| Compound | Space group | Functional | Calculated band gap [eV] | observed |
|---|---|---|---|---|
| B2 SrO | - | GW (G0W0 from r2SCAN) | 5.05 | SrO (phase not stated): band gap 5.7 eV (indirect, approximate) |
| CsNa2Cd2Cl7 | I4/mmm | HSE06 hybrid DFT | 3.81 | - |